Within HSE06, the (11-20) surface of Ag5Al3 (R3m) (4.4 Å film) is found to have a D(E) averaged from about 0.2 eV below to about 0.2 eV above E$_{F}$ of 0.423 states/eV per atom.